Computed values

crystal, space group, method, result
C3H6S4, "P2_1/c, no. 14", r2SCAN+rVV10, elastic stiffness constant C46 0.3 GPa
Sr2AuBi2, "C2/m, no. 12", r2SCAN+rVV10, elastic stiffness constant C44 26.8 GPa; elastic stiffness constant C55 11.4 GPa; elastic stiffness constant C66 17.8 GPa; elastic stiffness constant C15 -3.6 GPa; elastic stiffness constant C25 -4.4 GPa; elastic stiffness constant C35 -6.1 GPa